DFT results

formula  system  theory  remark  binding energy Eb of the silicon 2p3/2 level with respect to the vacuum level of the surface without adsorbates (calibrated to one measured line) [eV]  Si 2p3/2 chemical shift referenced to the substrate's own Si 2p3/2 line [eV]
α-cristobalite-phase SiO2(101) with 4.9 surface Si-H species per nm²  surface Si atom (bonded to 3 O, and to O of the adsorbate; 0.5 Å below the adsorbate-free surface's top heavy atom) beside reacted acetylacetone (enol) (turned into C5H9O2 (with H from the slab, on Si)), θ = 0.61 nm⁻²  HSE06 ΔSCF on r²SCAN+rVV10 geometries  its lab check passed, but had no case like this; other products may be lower  108.17  -0.18